## InNbTa(100) [I4mm], 6.9 Å film
r2SCAN meta-GGA results
DOS near EF (about ±0.2 eV): 1.023 states/eV per atom

## ThPd2Ge2, (100) film, about 8 Å thick, with Ga for the outermost Ge
r2SCAN meta-GGA results
DOS near EF (about ±0.2 eV): 0.521 states/eV per atom

## Ga2ZnPd2Y(11-20) [P-3m1], 6.4 Å film
DFT (PBEsol) results
remark: doubtful
DOS near EF (about ±0.2 eV): 0.550 states/eV per atom

## Ni4Pt3Fe(010) [Immm], 9.4 Å film
DFT (PBEsol) results
DOS near EF (about ±0.2 eV): 1.331 states/eV per atom
maximum site-projected spin moment: 3.251 μB